First-principles data

With DFT (r2SCAN), we obtain for Ca₃Ge₈Ni₂ (Cmmm) a mean Ca Bader volume of 14.3 Å^3, a mean Ni Bader volume of 15.7 Å^3 and a mean Ge Bader volume of 22.2 Å^3.

With DFT (r2SCAN), we obtain for AlGaPtSc (Cmc2₁) a mean Sc Bader volume of 11.5 Å^3, a mean Pt Bader volume of 29.5 Å^3, a mean Ga Bader volume of 18.2 Å^3 and a mean Al Bader volume of 8.9 Å^3.

With DFT (r2SCAN), we obtain for BiFMoO₄ (C2/m) a mean Bi Bader volume of 17.0 Å^3, a mean Mo Bader volume of 11.4 Å^3, a mean O Bader volume of 17.7 Å^3 and a mean F Bader volume of 16.7 Å^3.

Calculations on Cu₃DyO₈Pb₂Sr₂ (P4/mmm) with r²SCAN+U yield a mean Sr Bader volume of 16.4 Å^3, a mean Pb Bader volume of 22.2 Å^3, a mean Dy Bader volume of 12.6 Å^3, a mean Cu Bader volume of 11.4 Å^3 and a mean O Bader volume of 13.1 Å^3.

Calculations on CuMnO2 (C2/m) with r²SCAN+U yield a mean Cu Bader volume of 14.9 Å^3, a mean Mn Bader volume of 8.1 Å^3 and a mean O Bader volume of 11.7 Å^3.

Calculations on Au₃Ca₂Ga₄Ir (P-4m2) with DFT (r2SCAN) yield a mean Ca Bader volume of 13.8 Å^3, a mean Ir Bader volume of 23.7 Å^3, a mean Au Bader volume of 26.1 Å^3 and a mean Ga Bader volume of 15.9 Å^3.

Calculations on Co₆Ga₅V (Cmmm) with DFT (r2SCAN) yield a mean V Bader volume of 9.4 Å^3, a mean Co Bader volume of 12.1 Å^3 and a mean Ga Bader volume of 11.7 Å^3.

With r²SCAN+rVV10, we obtain for Ba2AuInTe5 (Cmc21) a mean Ba Bader volume of 29.0 Å^3, a mean Au Bader volume of 28.2 Å^3, a mean In Bader volume of 23.1 Å^3 and a mean Te Bader volume of 42.0 Å^3.

Calculations on PaRb₃S₈ (I-42m) with r²SCAN+rVV10 yield a mean Rb Bader volume of 28.0 Å^3, a mean Pa Bader volume of 18.3 Å^3 and a mean S Bader volume of 30.8 Å^3.

Calculations on AuTa₈ (I4/mmm) with DFT (r2SCAN) yield a mean Ta Bader volume of 17.3 Å^3 and a mean Au Bader volume of 22.3 Å^3.

Calculations on Sc2Cu2Al (P4/mbm) with DFT (r2SCAN) yield a mean Sc Bader volume of 11.3 Å^3, a mean Cu Bader volume of 20.9 Å^3 and a mean Al Bader volume of 20.4 Å^3.

With DFT (r2SCAN), we obtain for Co₅CuTe₈ (F-43m) a mean Cu Bader volume of 16.9 Å^3, a mean Co Bader volume of 12.9 Å^3 and a mean Te Bader volume of 28.1 Å^3.

With DFT (r2SCAN), we obtain for B₂Cr₂Fe (P4/mbm) a mean Cr Bader volume of 8.6 Å^3, a mean Fe Bader volume of 9.9 Å^3 and a mean B Bader volume of 8.4 Å^3.

Calculations on Ag₅O₆Te (C2/m) with DFT (r2SCAN) yield a mean Ag Bader volume of 17.1 Å^3, a mean Te Bader volume of 8.8 Å^3 and a mean O Bader volume of 11.4 Å^3.

With DFT (r2SCAN), we obtain for Hf₆Zn₇ (R-3m) a mean Hf Bader volume of 18.0 Å^3 and a mean Zn Bader volume of 16.6 Å^3.

With DFT (r2SCAN), we obtain for Co₂La₅Pd (I4/mcm) a mean La Bader volume of 26.0 Å^3, a mean Co Bader volume of 21.8 Å^3 and a mean Pd Bader volume of 32.9 Å^3.

Calculations on P₂Ti (Pnma) with DFT (r2SCAN) yield a mean Ti Bader volume of 9.1 Å^3 and a mean P Bader volume of 16.8 Å^3.

With DFT (r2SCAN), we obtain for omega-Zr (P6/mmm) a mean Zr Bader volume of 23.1 Å^3.

With DFT (r2SCAN), we obtain for C₃Mn₇ (Pnma) a mean Mn Bader volume of 10.2 Å^3 and a mean C Bader volume of 10.3 Å^3.

With DFT (r2SCAN), we obtain for Ag₂InLa₃ (P4/mmm) a mean La Bader volume of 25.5 Å^3, a mean Ag Bader volume of 30.7 Å^3 and a mean In Bader volume of 35.2 Å^3.

With DFT (r2SCAN), we obtain for Ca₂O₈Pd₃ (C2/m) a mean Ca Bader volume of 12.5 Å^3, a mean Pd Bader volume of 11.2 Å^3 and a mean O Bader volume of 13.4 Å^3.

Calculations on Co₅Ga₆Ru (Cmmm) with DFT (r2SCAN) yield a mean Co Bader volume of 12.0 Å^3, a mean Ru Bader volume of 16.0 Å^3 and a mean Ga Bader volume of 11.3 Å^3.

With DFT (r2SCAN), we obtain for Cu₅S₂Se₂ (Cm) a mean Cu Bader volume of 12.6 Å^3, a mean Se Bader volume of 23.7 Å^3 and a mean S Bader volume of 20.8 Å^3.

With r²SCAN+rVV10, we obtain for ErK₂PmTe₄ (P2/m) a mean K Bader volume of 22.2 Å^3, a mean Pm Bader volume of 20.6 Å^3, a mean Er Bader volume of 17.3 Å^3 and a mean Te Bader volume of 50.1 Å^3.

With DFT (r2SCAN), we obtain for Ir₃La₄ (R-3m) a mean La Bader volume of 22.4 Å^3 and a mean Ir Bader volume of 30.6 Å^3.

Calculations on Pt₃TaTi₂ (Imma) with DFT (r2SCAN) yield a mean Ti Bader volume of 9.8 Å^3, a mean Ta Bader volume of 13.7 Å^3 and a mean Pt Bader volume of 20.1 Å^3.

Calculations on Ag₅Al₇Ca (Imm2) with DFT (r2SCAN) yield a mean Ca Bader volume of 14.3 Å^3, a mean Ag Bader volume of 22.6 Å^3 and a mean Al Bader volume of 14.7 Å^3.

With DFT (r2SCAN), we obtain for Pd₃Sr₂Zn₆ (P-62m) a mean Sr Bader volume of 18.6 Å^3, a mean Pd Bader volume of 24.9 Å^3 and a mean Zn Bader volume of 17.3 Å^3.

With DFT (r2SCAN), we obtain for Au₆Pd₂Y (C2/m) a mean Y Bader volume of 13.0 Å^3, a mean Pd Bader volume of 17.0 Å^3 and a mean Au Bader volume of 18.9 Å^3.

Calculations on C₃₂H₂₂CuF₂N₆S₄ (C2/m) with r²SCAN+rVV10 yield a mean Cu Bader volume of 13.6 Å^3, a mean C Bader volume of 10.4 Å^3, a mean N Bader volume of 19.0 Å^3, a mean H Bader volume of 6.3 Å^3, a mean S Bader volume of 29.6 Å^3 and a mean F Bader volume of 16.7 Å^3.

Calculations on Ba₃Si₂₃ (Pm-3n) with DFT (r2SCAN) yield a mean Ba Bader volume of 26.4 Å^3 and a mean Si Bader volume of 20.1 Å^3.

With r²SCAN+rVV10, we obtain for C₈H₃NOS₂ (P2₁/c) a mean C Bader volume of 10.0 Å^3, a mean H Bader volume of 6.1 Å^3, a mean O Bader volume of 16.8 Å^3, a mean N Bader volume of 23.2 Å^3 and a mean S Bader volume of 23.7 Å^3.